Computed values

crystal, symmetry, system, method, remark, WF [eV]
CaNiO3, I4/mcm, "(100) surface, 7.6 Å film", vdW-DF2, doubtful, 6.17
RuCoNi2, R-3m, "(10-10) surface, 5.9 Å film", hybrid DFT (HSE06), doubtful, 4.32
ordered SnSSe₀.₅Te₀.₅, Pm, "sheet, 2 monolayers", PBEsol+D3(BJ), doubtful, 5.75
C₂Ti₂V(001), C2/m, 22.1 Å slab, DFT (PBEsol), -, 3.06